| formula | system | method | remark | harmonic wavenumber [cm-1] |
|---|---|---|---|---|
| low-cristobalite SiO₂(101) (single-silanol coverage: 4.9 nm⁻²) | band of the symmetric C-H stretch of CH2 bonded to C and Zn (one mode per cell) at the reacting site after the step O-SiMe3* + ZnEt2 → O-ZnEt* + SiMe3Et (earlier: SiMe3(NMe2) binds at O-H and loses NMe2 as HNMe2), A_cell = 1.6 nm² | PBEsol | such values missed their lab check in r2SCAN+rVV10; the product may have lower forms | 2925 |